Simulation summary

hafnium(IV) oxide [Pca2<sub>1</sub>, #29], Si<sub>Hf</sub>–Mg<sub>Hf</sub> pair, charge -3, spin 1/2, about C1 symmetry, nucleus: Hf with 7 O at 2.08 to 2.21 Å, 3.3 Å from the atom with the most spin
functional: DD-PBE0 on HSE06 geometries
remark: the electron may be partly the host's own; the isotropic part lacks core polarization
isotropic hyperfine coupling constant of ¹⁷⁷Hf: 8.38 MHz
¹⁷⁷Hf anisotropic hyperfine parameter b (A∥ = a + 2b): 0.65 MHz